{"formula": "m-ZrO₂(1̄11), clean before modification, with 6.8 O nm⁻² converted to 2 F each", "case": "1.33 nm² cell", "xc": "r2SCAN+rVV10", "remark": "from a provisional projection", "mean F-Zr ICOHP (added F bonded to 1 Zr) [eV]": -7.04, "mean F-Zr bond order ICOBI (added F bonded to 1 Zr)": 0.91}